DFT results

Si(100)-(2×1), with one H on each dimer atom, reaction Si-H* + B2H6 → Si-B2H5* + H2 (ligand exchange on a hydrogen-ended surface), 1.18 nm² cell by ωB97M-V//r2SCAN+rVV10 (remark: not checked against measurements) -> E_ads before reaction (negative = bound) -0.26 eV